## NbRh8 (I4/mmm, No. 139), (001) surface plane, d_slab = 3.8 Å
r²SCAN results
density of states N(E) averaged over approximately EF ± 0.2 eV: 1.891 states/eV per atom

## Ba4IrCuZn2 (P-6m2, No. 187), (11-20) surface plane, d_slab = 4.4 Å
GGA-PBEsol results
remark: doubtful
density of states N(E) averaged over approximately EF ± 0.2 eV: 0.743 states/eV per atom

## NiPtBi2 (P-3m1, No. 164), (11-20) surface plane, d_slab = 4.3 Å
GGA-PBEsol results
density of states N(E) averaged over approximately EF ± 0.2 eV: 0.508 states/eV per atom

## ScCo6Ge4Si2 (P6/mmm), (10-11) surface, 3.7 Å film
GGA-PBEsol results
density of states N(E) averaged over approximately EF ± 0.2 eV: 0.867 states/eV per atom

## Rh4Co (R-3m, No. 166)
GGA-PBEsol results
density of states N(E) averaged over approximately EF ± 0.2 eV: 1.283 states/eV per atom
spin polarization near EF: -9.34 %
largest on-site spin moment: 1.721 μB

## TaPd2 (I4/mmm, No. 139), (001) surface plane, d_slab = 4.2 Å
HSEsol results
density of states N(E) averaged over approximately EF ± 0.2 eV: 0.877 states/eV per atom

## NiIn2 (Fddd, No. 70), (010) surface plane, d_slab = 9.4 Å
r²SCAN results
density of states N(E) averaged over approximately EF ± 0.2 eV: 0.449 states/eV per atom

## MgZrRh (Pnma, No. 62), (100) surface plane, d_slab = 11.1 Å
DFT-LDA results
density of states N(E) averaged over approximately EF ± 0.2 eV: 0.650 states/eV per atom

## ScAu8Ag2, (100) film, about 14 Å thick (on the ordered crystal's own axes), with Cu for the outermost Ag
GGA-PBEsol results
remark: doubtful
density of states N(E) averaged over approximately EF ± 0.2 eV: 0.293 states/eV per atom

## RhCu3 (I4/mmm, No. 139)
vdW-DF3-opt1 results
density of states N(E) averaged over approximately EF ± 0.2 eV: 0.684 states/eV per atom
average vF: 2.233 10⁵ m/s

## ScRhPtSn (I-4m2, No. 119)
r²SCAN results
density of states N(E) averaged over approximately EF ± 0.2 eV: 0.346 states/eV per atom
average vF: 3.322 10⁵ m/s

## LaPtRhGe2 (P4/nmm), (100) surface, 8.5 Å film
BEEF-vdW results
density of states N(E) averaged over approximately EF ± 0.2 eV: 0.665 states/eV per atom